Calculated properties

formula & space group & case & functional & remark & average volume per atom [Å³ per atom] \\
\hline
In3As2Sb & P1 & - & PBEsol & doubtful: it relaxed to a cell whose proportions differ from the given one's by over 8% & 30.3 \\
AuAlSe2 & Pmn21 & -1.2% uniaxial strain along [100] & PET-OMat-S+D3(BJ) (machine-learned potential) & - & 23.2 \\